Within TM, the point defect Bi<sub>Sb</sub> (next to 3 Cr and 3 Fe) in chromium iron antimonide (CrFe<sub>3</sub>Sb<sub>4</sub>) (P-3m1) (site fraction 1/16) is found to have a near-Fermi-level density of states (DOS, window half-width ≈ 0.4 eV) of 0.831 states/eV per atom, a near-E<sub>F</sub> spin polarization of -24.32 %, a net spin magnetisation per cell of 35.02 Bohr magnetons and a maximum site-projected spin moment of 3.057 Bohr magnetons.
Within LDA, the point defect V<sub>Te</sub>[0] (site 2 of 6) in ordered Hg<sub>0.5</sub>Zn<sub>0.5</sub>Te (P1) (24-atom simulation cell, with respect to the elemental phases) (remark: doubtful: it includes the strain energy of another functional's geometry) is found to have a ΔE<sub>f</sub> of 2.11 eV.
Within HSE06, Pt substituting for Cu in AgCuHgGeS4 (I-4) (1 in 4) (remark: doubtful) is found to have a net spin magnetisation per cell of 1 Bohr magnetons and a maximum site-projected spin moment of 0.444 Bohr magnetons.
Within PBEsol, the point defect P<sub>O</sub> (5-fold site) in barium lanthanum niobium oxide (Ba<sub>2</sub>LaNbO<sub>6</sub>) (C2/m) (site fraction 1/24) is found to have a net spin magnetisation per cell of 1 Bohr magnetons and a maximum site-projected spin moment of 0.454 Bohr magnetons.
barium gallium tantalum oxide (BaGaTaO<sub>5</sub>) (C2/c) was studied in r2SCAN, where its CBM effective mass equals 0.72 m_0.
Within MS0, the point defect V<sub>W</sub>[0] in Hf-W-Cr compound HfWCr<sub>4</sub> (F-43m) (24-atom simulation cell, with respect to the elemental phases) is found to have a ΔE<sub>f</sub> of 4.31 eV.
Within PBEsol, Al<sub>2</sub>BaS<sub>2</sub>Se<sub>2</sub> (Cccm) is found to have a B<sub>0</sub> of 34 GPa.
the Ru-Co-Ag compound RuCoAg<sub>2</sub> (P-3m1) was studied in r2SCAN, where its length of lattice vector a equals 2.730 angstrom and its lattice parameter c equals 18.47 angstrom.
The point defect Zn<sub>Al</sub> (next to 4 N) in Al<sub>3</sub>N<sub>2</sub>As (P6<sub>3</sub>mc) (site fraction 1/24) was studied in PBEsol, where its near-Fermi-level density of states (DOS, window half-width ≈ 0.4 eV) equals 0.138 states/eV per atom.
The (11-20) surface of magnesium lanthanum copper phosphide (MgLaCuP<sub>2</sub>) (P3m1) (slab thickness = 6.2 Å) was studied in HSE06, where its EA equals 3.17 eV.
The (110) surface of rubidium platinum sulfide (Rb<sub>2</sub>Pt<sub>3</sub>S<sub>4</sub>) (Fmmm) (slab thickness = 11.0 Å) was studied in HSE06 (remark: doubtful: it includes the strain energy of another functional's geometry), where its E<sub>surf</sub> equals 0.98 J/m^2.
Within r2SCAN, the Y-Mn-Au compound YMnAu<sub>4</sub> (P4/mmm) is found to have a volume of 18.9 Å³ per atom.
Within LDA, the point defect Ru<sub>Nb</sub> (next to 2 Au and 12 Nb) in Nb-Au compound Nb<sub>3</sub>Au<sub>2</sub> (I4/mmm) (site fraction 1/15) (remark: doubtful: it includes the strain energy of another functional's geometry) is found to have a ΔE<sub>sub</sub> of 0.30 eV.
Within r2SCAN, the (101) surface of V-Sn compound V<sub>8</sub>Sn (I4/mmm) (slab thickness = 11.5 Å) is found to have a WF of 3.65 eV.
Pd substituting for Pt (site 2 of 3) in MoPt5Cu4 (P4/mmm) (20% Pd) was studied in PBEsol, where its near-Fermi-level density of states (DOS, window half-width ≈ 0.4 eV) equals 0.887 states/eV per atom.
The point defect As<sub>Te</sub> (site 1 of 3) in barium aluminum telluride (Ba<sub>2</sub>AlTe<sub>4</sub>) (P2<sub>1</sub>/m) (site fraction 1/16) was studied in PBEsol (remark: doubtful), where its ΔE<sub>sub</sub> equals 1.76 eV.